Simulation summary

diamond cubic silicon, Te–F complex ($\mathrm{Te_{Si}}$–$\mathrm{F_{i}}$), charge 0, spin 1/2, about C3v symmetry, nucleus: Si with 4 Si at 2.35 to 2.36 Å, 5.79 Å from the atom with the most spin, mean of 6 alike; DFT-HSE06 (remark: the cell is far too small for this state; sensitive to the k-mesh; the isotropic part lacks core polarization); ²⁹Si principal hyperfine coupling constant (smallest in magnitude) -18.1 MHz; ²⁹Si principal hyperfine coupling constant (intermediate in magnitude) -18.3 MHz; ²⁹Si principal hyperfine coupling constant of largest magnitude -19.2 MHz
ruthenium metal (P6$_{3}$/mmc, #194), substitutional-interstitial Mo-O pair (Mo on the Ru site), 96-site supercell, 1.92 Å apart, sharing no host neighbours, O beside 3 Ru; RPBE on rescaled r²SCAN geometries (remark: not checked against measurements); binding energy (positive for attraction) 0.467 eV
porous organosilicate glass (SiCOH) with two methyl groups to three Si (modelled as Si27C18O45H54), reaction Si-CH3 + H2S → Si-SH + CH4 of one molecule with one Si-CH3 bond, at one 1.84 Å bond picked for a low product, with the attacked Si bonded to 3 O and 1 C, and the leaving C to 3 H and 1 Si at angles of 109°, 111° and 113° to the bond, at the transition state; r²SCAN+rVV10 (remark: the glass is a bond-switching model); imaginary normal-mode frequency with the remainder of the glass matrix immobilized 877 cm^-1; Si···C separation of the attacked centre and the leaving atom 2.24 Å; Si–S_mol distance at the attacked Si 2.65 Å; distance of the transferred hydrogen atom from the molecule's sulfur atom 1.80 Å; r(leaving C···transferred H) 1.28 Å
amorphous SrTiO3, reaction Sr-O + H2 → Sr-H + H-O of one molecule with one Sr-O bond, at one 2.48 Å bond picked as typical, with the attacked Sr bonded to 6 O, and the leaving O to 1 Ti and 3 Sr at angles of 99°, 110° and 149° to the bond; r²SCAN+rVV10 (remark: a learned potential made the glass; other bonds change too; reducing the cations instead may be far more favourable; the attacked bond doesn't fully break); zero-point correction to E$_{TS}$, with the free gas and the empty glass as reference 0.18 eV; change in zero-point energy on reaction (from the free molecule and the empty glass) 0.24 eV
dimolybdenum carbide (Pbcn, #60), S interstitial ($\mathrm{S_{i}}$), most stable site, S takes a site of C and pushes that atom out, S next to 6 Mo, host C displaced off the lattice sites, S taken from S2 gas; DFT-r2SCAN (remark: not checked against measurements; the lowest interstitial has a host atom off its site, which may take a high barrier to reach; in the undisturbed crystal it would dissolve less, bind to vacancies more strongly and perhaps move faster); heat of solution without zero-point correction 2.35 eV; E$_{sol}$ (with ZPE) 2.40 eV
hydroxylated (0001) surface of wurtzite ZnO with 5.6 bridging OH groups per nm², surface Zn atom (bonded to 4 O; 1.3 Å below the adsorbate-free surface's top heavy atom; one of 2 alike) beside intact adsorbed AlCl3, coverage 0.92 per nm²; r²SCAN ΔSCF on r²SCAN+rVV10 geometries (remark: its lab check passed, but had no case like this; the slab has an unscreened polarization field; partly dissociated, with a bond stretched by over 18%; the slab's own field lowers the top's lines by roughly 0.2 eV against the substrate's; its calibration, in a metal, may not carry over; at best metastable, as a reacted form is lower; a bond of the surface opens); binding energy E$_{b}$ of the zinc 2p3/2 level with respect to the vacuum level of the surface without adsorbates (calibrated to one measured line) 1024.69 eV
SiH$_{4}$* on acac-precovered CoSi(100) (mixed Co–Si termination, 2.6 acac ligands/nm²), 1.56 nm² cell, acac: acetylacetonate; rev-vdW-DF2; shortest adsorbate-to-substrate Si–Co bond distance 2.34 Å; shortest adsorbate-to-substrate H–Co bond distance 1.51 Å; r$_{max}$(Si–H), adsorbate-internal bonds 1.83 Å
diffusion of the interstitial B in bulk C11b WSi2; DFT-r2SCAN (remark: not checked against measurements); migration barrier E$_{m}$ 1.72 eV
perovskite SrHfO3 with 2 Bi for Sr and 1 Sr vacancy in 8 formula units, lowest arrangement found, stress-free, space group Pm, pseudocubic axes a ≤ b ≤ c; DFT-PBEsol (remark: not checked against measurements); lattice constant a 4.059 Å; b 4.060 Å; unit cell parameter c 4.080 Å; V$_{f}$.u. 67.23 Å3; average bond angle at the anions bridging octahedra 155.2 deg; maximum deviation of the cell angles from 90° 0.3 deg
alpha-cristobalite SiO$_{2}$ (101) surface carrying 4.9 × 10¹⁴ single silanols/cm², band of the antisymmetric C-H stretch of CH2 bonded to C and O (one mode per cell) at the reacting site after the step O-H* + SiMe3(OEt) → O-SiMe2(OEt)* + CH4, 1.6 nm² cell; r²SCAN+rVV10 (remark: not checked against measurements; the product may have lower forms); per-cell infrared absorption intensity for light polarized normal to the surface 0.0 km/mol
bixbyite indium sesquioxide (Ia$\bar{3}$, #206), Ge–Zn complex ($\mathrm{Ge_{In}}$–$\mathrm{Zn_{In}}$), charge +1, spin 1/2, on the In site with 6 O at a mean 2.18 Å and the In site with 6 O at a mean 2.19 Å, about C1 symmetry, nucleus: Zn with 5 O at 2.04 to 2.19 Å, part of the defect, 2.19 Å from the atom with the most spin; DFT-HSE06 (remark: a lower, rearranged state exists; the isotropic part lacks core polarization); ⁶⁷Zn Fermi contact parameter a -41.4 MHz; b(⁶⁷Zn) (hyperfine convention A∥ = a + 2b) -2.55 MHz
hexagonal lanthanum(III) oxide (P$\bar{3}$m1, #164), Mn on the La site ($\mathrm{Mn_{La}}$), charge 0, spin 2, about C1 symmetry, nucleus: La with 7 O at 2.36 to 2.75 Å, 4.03 Å from the atom with the most spin, mean of 2 alike; DFT-HSE06; net unpaired spin inside the atomic Voronoi polyhedron 0.003 electrons; d-orbital spin population in the atom's PAW sphere 0.002 electrons; f-orbital spin population in the atom's PAW sphere 0.001 electrons
N substituting for O near the a-HfO$_{2}$/a-InGaZn$_{4}$O$_{7}$ interface, 1.7 Å into the amorphous HfO2 from interface 2, at a site bonded to 3 Hf, Fermi level at the VBM of amorphous InGaZn4O7, against N2 molecules and O2 molecules; DFT-r2SCAN (remark: one site in one model; includes a wider rearrangement of the stack; not converged with the cell's size; not checked against measurements); formation energy of the +5 charge state -1.75 eV; formation energy of the +4 charge state -0.27 eV; formation energy of the +3 charge state 1.87 eV
reaction of the HF$_{2}$⁻ anion with SiF$_{3}$–OSi(OH)$_{3}$ (model compound for SiO$_{2}$) that cleaves the Si–O linkage in water, 1 further explicit water, etchant at 1 mol/L, associative path; ωB97M-V/SMD//B3LYP-D4 (remark: this method missed its lab check; with so few waters the barrier may be far off); overall free-energy barrier ΔG‡ (25 °C, largest climb from the reactants or any earlier minimum) 32.4 kJ mol⁻¹; log10 of the per-bond transition state theory rate in s⁻¹ at 25 °C in 1 M etchant 7.1
amorphous Si$_{3}$N$_{4}$ (NH$_{2}$: 4.3 nm⁻², NH: 4.3 nm⁻²), C atom (in a molecule with no bond to the surface; bonded to 3 F and C; one of 2 alike) of intact adsorbed hexafluoroacetylacetone (enol), coverage 0.86 per nm²; r²SCAN+rVV10 (remark: one small patch, and a learned potential made the glass; the surface is metastable, as it has a lower form; at best metastable, as a reacted form is lower); smallest bond length d(C–F) 1.33 Å; maximum bond distance r$_{max}$(C–F) 1.35 Å; carbon–carbon bond length 1.54 Å; z − z(top heavy atom of the adsorbate-free surface) 1.3 Å
Zn$_{2}$SiO$_{4}$ glass, reaction Zn-O + HCl → Zn-Cl + H-O of one molecule with one Zn-O bond, at one 1.95 Å bond picked as typical, with the attacked Zn bonded to 4 O, and the leaving O to 1 Si and 2 Zn at angles of 109° and 135° to the bond; r²SCAN+rVV10 (remark: a learned potential made the glass; the molecule falls apart with no barrier); calculated cell bandgap at the Γ point after the reaction 2.75 eV
HZO (Pc, #7), Sc–H complex ($\mathrm{Sc_{Hf}}$–$\mathrm{H_{i}}$), net spin 1 μB at charge -1 and 0 μB at charge -2; DD-r²SCAN (remark: one charge is never the lowest (negative U); a lower electronic state was found; such values missed their lab check); Franck–Condon relaxation energy in charge state -1 after a vertical transition from charge state -2 2.24 eV; Franck–Condon relaxation energy in charge state -2 after a vertical transition from charge state -1 3.31 eV
h-boron nitride (P6$_{3}$/mmc, #194), Al–vacancy complex ($\mathrm{Al_{B}}$–$\mathrm{V_{N}}$), at the measured lattice, charge 0, spin 1/2, about C2 symmetry, nucleus: N with 3 B at 1.43 to 1.47 Å, 1.43 Å from the atom with the most spin, mean of 2 alike; PBEsol on HSE06 geometries; ¹⁴N Fermi contact hyperfine constant 13.4 MHz; ¹⁴N dipolar HFCC A$_{dip}$ (A∥ = A$_{iso}$ + 2A_dip) 2.12 MHz; e²Qq/h (¹⁴N) -0.34 MHz; net unpaired spin inside the atomic Voronoi polyhedron 0.030 electrons
IGZO (P2/m, #10), Rh on the Ga site ($\mathrm{Rh_{Ga}}$), Ga and Zn ordered in rows, charge 0, spin 1, about Cs symmetry, nucleus: O with 2 Zn at 1.96 to 1.97 Å, 1 Rh at 2.02 Å and 1 Ga at 2.08 Å, 2.02 Å from the atom with the most spin; DFT-HSE06; ¹⁷O principal hyperfine coupling constant (smallest in magnitude) -14.1 MHz; oxygen-17 hyperfine interaction tensor eigenvalue with the middle absolute value -30.9 MHz; principal component of A(¹⁷O) with the largest absolute value -44.1 MHz; core-polarisation term of the isotropic ¹⁷O HFCC 12.4 MHz
SiCl$_{4}$* dissociating into SiCl$_{3}$* and Cl* on Ni/Si-terminated NiSi (111) precovered with 1.9 1-dimethylamino-2-propoxide per square nanometre, 1.54 nm² cell, dmap: 1-dimethylamino-2-propoxide; harmonic transition-state theory on rev-vdW-DF2 (remark: this method missed its lab check on clean surfaces' barriers; the layer has a lower arrangement that the search missed; DFT didn't follow the whole path; may be too fast, as any rise to the separated fragments isn't counted); 200 °C forward rate constant, log10(k/s⁻¹) 8.2; 300 °C forward rate constant, log10(k/s⁻¹) 8.9; 400 °C forward rate constant, log10(k/s⁻¹) 9.4; log₁₀ of the reaction probability per gas-surface collision at 300 °C, without blocking by the layer -3.3
bare MgO(100) surface, band of the rock of CH3 bonded to Si (mixed with the antisymmetric Si-C stretch of CH3 bonded to Si; the 3rd highest in wavenumber of 3 such; one mode per cell) at the reacting site after the step SiMe3(NMe2) → SiMe3* + NMe2*, 1.4 nm² cell; r²SCAN+rVV10 (remark: such values missed their lab check in r2SCAN+rVV10; the product may have lower forms); ω$_{harm}$ 692 cm^-1
vacuum-separated HfO$_{2}$ (001) slab containing 6 cation layers and constructed from the monoclinic structure (space group P21/c), 2×1 cell, bare, doped with 2 In for Hf and 1 O vacancy per 53 Å² cell, dopants in the second cation layer; one-shot HSE06 on r²SCAN+rVV10 orbitals and geometries (remark: the same calculation in r2SCAN+rVV10 missed its lab check); E$_{seg}$(In) vs. slab center, negative means segregation is favored -0.099 eV per In
wurtzite gallium(III) nitride, As–Mn complex ($\mathrm{As_{N}}$–$\mathrm{Mn_{Ga}}$), charge 0, spin 2, about C3v symmetry, nucleus: Ga with 4 N at 1.92 to 1.99 Å, 2.8 Å from the atom with the most spin, mean of 3 alike; PBEsol on HSE06 geometries (remark: the isotropic part lacks core polarization); Fermi contact term for ⁶⁹Ga 8.04 MHz; ⁶⁹Ga anisotropic hyperfine parameter b (A∥ = a + 2b) 0.66 MHz
monoclinic ZrO$_{2}$(001) carrying 7.5 bridging OH groups per nm², etch step *Zr + *OH + HF(g) + NH3(g) → *Zr-F + H2O(g) + NH3(g) (HF turning OH into H2O, with NH3 as the proton's relay), 1.07 nm² cell; r²SCAN+rVV10 (remark: not checked against measurements; a better way to the gas may need less; the product is barely a minimum); energy change on desorption of both gaseous product molecules 1.94 eV